{"compound": "Al2ZnTa", "space_group": "I-4m2, #119", "method": "SevenNet-0 (machine-learned potential)", "cell volume per atom [Å³ per atom]": 16}
{"compound": "Hf5ZrGa3N3", "space_group": "Cm", "method": "PBEsol", "cell volume per atom [Å³ per atom]": 15}